At the GGA-PBEsol level, BaSr2Bi2 (P-3m1) shows a formation energy of -0.93 eV per atom. According to r²SCAN, K2Pt (Fm-3m) has a formation energy of -0.03 eV per atom.